Computed values

compound & space group & case & theory & remark & result \\
\hline
ZrCuSiP & P4/nmm & r2SCAN structure & LAK & - & ballistic conductance per unit area across the (001) plane 0.146 ×10¹⁵ S/m²; ballistic conductance per unit area across the (100) plane 0.278 ×10¹⁵ S/m²; ballistic conductance per unit area across the (110) plane 0.246 ×10¹⁵ S/m²; ballistic conductance per unit area across the (101) plane 0.267 ×10¹⁵ S/m²; ballistic conductance per unit area across the (111) plane 0.242 ×10¹⁵ S/m² \\
ReCoB & Pnma & r2SCAN-relaxed structure, b < a < c & r²SCAN+SOC & - & ballistic conductance per unit area across the (111) plane 0.563 ×10¹⁵ S/m² \\
C15 CuBe2 & - & r2SCAN-relaxed structure & PBEsol & - & ballistic conductance per unit area across the (001) plane 0.574 ×10¹⁵ S/m²; ballistic conductance per unit area across the (110) plane 0.561 ×10¹⁵ S/m²; ballistic conductance per unit area across the (111) plane 0.553 ×10¹⁵ S/m² \\
MgCu2-type HfMo2 & - & - & TASK & not checked against measurements & ballistic conductance per unit area across the (001) plane 0.611 ×10¹⁵ S/m²; ballistic conductance per unit area across the (110) plane 0.618 ×10¹⁵ S/m²; ballistic conductance per unit area across the (111) plane 0.603 ×10¹⁵ S/m²; mean ballistic G/A, averaged over all planes 0.616 ×10¹⁵ S/m² \\